Simulation summary

Sn4Ag3Te8 (C2/m); r2SCAN+rVV10; states at the Fermi level per eV per atom of its element (Ag 4d) 0.16; states at the Fermi level per eV per atom of its element (Sn 5s) 0.17; states at the Fermi level per eV per atom of its element (Sn 5p) 0.13; states at the Fermi level per eV per atom of its element (Te 5s) 0.014; states at the Fermi level per eV per atom of its element (Te 5p) 0.47
Rh3FeSb8 (P2/m); r2SCAN meta-GGA; mean Bader charge (Fe) 0.14 e; mean Bader charge (Rh) -0.58 e; mean Bader charge (Sb) 0.20 e
LiAg2PuO4 (P2/m); r2SCAN meta-GGA; electron mass (along a) 3.0 m_e; electron mass (along b) 29 m_e
HfYLiS4 (Imma); HSE06 hybrid DFT; calculated band gap 2.2 eV
C11H11ClN2O3 (P-1); r2SCAN+rVV10; energy above hull 345 meV/atom; cohesive energy 4.82 eV/atom; density 1.60 g/cm³
In5MnCa (P4/mmm); r2SCAN meta-GGA; unscreened plasma energy of free electrons 5.45 eV; least unscreened plasma energy over polarisations 5.07 eV; lowest plasmon 11.70 eV; plasmonic quality −ε1/ε2 at 633 nm 0.49; sunlight absorbed by an opaque piece 28 %; daylight through a 10 nm film 17 %
Rh3Hf2Mg2 (R-3m); r2SCAN meta-GGA; interband ε2 (0.5 eV) 63; interband ε2 (0.75 eV) 42; interband ε2 (1 eV) 26; interband ε2 (1.25 eV) 20; interband ε2 (1.5 eV) 19; interband ε2 (2 eV) 19
Cu5Sc4La (P4/mmm); r2SCAN meta-GGA; nearest neighbours (Sc–Cu) 2.73 Å; nearest neighbours (La–Cu) 3.18 Å
Al3ScTh2 (P6_3/mmc); r2SCAN meta-GGA; plasma frequency 2.55 eV; rms Fermi velocity 3.65 ×10⁵ m/s; resistivity times mean free path 29.3 ×10⁻¹⁶ Ω m²; lowest plasma frequency 2.52 eV; highest plasma frequency 2.60 eV; resistivity times mean free path along best axis 29.1 ×10⁻¹⁶ Ω m²
ScHfSnC (P-6m2); r2SCAN meta-GGA; states at Fermi level with spin-orbit coupling 0.29 per eV per atom
Sn4Sr4Ba3 (Immm); r2SCAN meta-GGA; distance to the next valence band 0.13 eV
NiZr2As (Amm2); r2SCAN meta-GGA; field gradient Vzz (Ni) -2.06 ×10²¹ V/m²; field gradient's asymmetry (Ni) 0.72; quadrupole coupling size (Ni) 8.06 MHz; highest NQR line (Ni) 4.37 MHz; field gradient Vzz (As) -3.22 ×10²¹ V/m²; field gradient's asymmetry (As) 0.85
BiAgKRb (Amm2); r2SCAN+rVV10; shear modulus 7.7 GPa; Young's modulus 20.3 GPa; Poisson ratio 0.31; density 4.99 g/cm³; hydrostatic bulk modulus 17.8 GPa; universal anisotropy index 2.3
MgGa2TeO6 (C2/c); HSE06 hybrid DFT; calculated band gap 4.3 eV
Hf3RhC (Cmcm); r2SCAN meta-GGA; states at the Fermi level per eV per atom of its element (Hf 5d) 1.09; states at the Fermi level per eV per atom of its element (Rh 4d) 0.53; states at the Fermi level per eV per atom of its element (C 2p) 0.14
ludwigite-type Ni2MnO5B; r2SCAN+U; calculated least direct gap 1.25 eV
K2CuHgF6 (I4/m); r2SCAN meta-GGA; magnetisation 0.076 T
Ag2SiTe3 (P2_1/c); r2SCAN+rVV10; elastic constant (C44) 14.2 GPa; elastic constant (C55) 15.5 GPa; elastic constant (C66) 8.3 GPa; elastic constant (C15) -3.1 GPa; elastic constant (C25) 3.7 GPa; elastic constant (C35) 2.3 GPa
K2SeCl4 (I4/mmm); r2SCAN+rVV10; field gradient Vzz (K) -0.119 ×10²¹ V/m²; field gradient's asymmetry (K) 0.00; quadrupole coupling size (K) 0.174 MHz; highest NQR line (K) 0.087 MHz; field gradient Vzz (Se) -109 ×10²¹ V/m²; field gradient's asymmetry (Se) 0.00
C21H12F3NO3 (P-1); r2SCAN+rVV10; volume 10 Å³/atom
MgAg2SbS4 (I-4); r2SCAN+rVV10; plasma frequency 0.90 eV; rms Fermi velocity 1.63 ×10⁵ m/s; resistivity times mean free path 122 ×10⁻¹⁶ Ω m²; lowest plasma frequency 0.69 eV; highest plasma frequency 0.98 eV; resistivity times mean free path along best axis 99.6 ×10⁻¹⁶ Ω m²
GaAu2Na6 (R-3m); r2SCAN meta-GGA; interband ε2 (0.5 eV) 55; interband ε2 (0.75 eV) 39; interband ε2 (1 eV) 22; interband ε2 (1.25 eV) 17; interband ε2 (1.5 eV) 10; interband ε2 (2 eV) 6.4
C20H14N6PdS4 (P-1); r2SCAN+rVV10; nearest neighbours (C–H) 1.08 Å; nearest neighbours (C–N) 1.16 Å; nearest neighbours (C–C) 1.37 Å; nearest neighbours (C–S) 1.73 Å; nearest neighbours (Pd–S) 2.29 Å
WRbCl6 (C2/c); HSE06 hybrid DFT; calculated least direct gap 1.33 eV
Y5O10Te2Br3 (C2/m); r2SCAN shifted to the HSE06 gap; refractive index at 589 nm (at 18° from c) 2.01; refractive index at 589 nm (along b) 2.07; refractive index at 589 nm (at 17° from a) 2.11
Sc3RuAl3Sn2 (P-62m); r2SCAN meta-GGA; calculated band gap 0.0 eV
C12H18Co3N4O18 (P-1); r2SCAN+U+rVV10; mean Bader basin volume (N) 13.0 Å³; mean Bader basin volume (H) 2.1 Å³; mean Bader basin volume (Co) 9.4 Å³; mean Bader basin volume (C) 6.7 Å³; mean Bader basin volume (O) 15.7 Å³
Rh3Sr4C5 (C2/m); r2SCAN meta-GGA; volume 19 Å³/atom
Pt6TaSc (P4/mmm); r2SCAN meta-GGA; permittivity at 633 nm (ε1) 23; permittivity at 633 nm (ε2) 34
Co2VTi (P4/mmm); r2SCAN meta-GGA; formation energy -0.3 eV/atom
Th5GeSe4 (Immm); r2SCAN+rVV10; colour CIELAB (L*) 69; colour CIELAB (a*) 13; colour CIELAB (b*) 15; colour CIELAB (C*) 19
Ti5Si (R32); r2SCAN meta-GGA; mean interband ε2 from 800 to 2500 nm 38